First-principles data

## Ru-site W at the commensurate RuAl(110)/TaN(0001) heterointerface, with TaN in the WC structure type and Ta-terminated, 1.51 nm² of interface per solute atom, surface cell ratio 6:10, relative rotation 24.7°, residual TaN strain 1.6% / -0.5%
r2SCAN results
remark: not checked against measurements; an idealized interface, with no sites tried inside the TaN; the host has moments that may be an artifact; the conductor would break within itself first
free-surface segregation energy from a substitutional site in bulk RuAl (negative if bound) (solute on the TaN fracture surface): 0.91 eV

## Ti substituting for Al at the coincidence interface of RuAl(110) with N-terminated TiN(111), one solute atom per 1.64 nm², matched at 13:21 surface cells, rotated by 11.3°, TiN strained by 1.7% and -1.2%
r2SCAN results
remark: not checked against measurements; an idealized interface, with no sites tried inside the TiN; the host has moments that may be an artifact; may not be fully relaxed
free-surface segregation energy from a substitutional site in bulk RuAl (negative if bound) (solute on the TiN fracture surface): -0.29 eV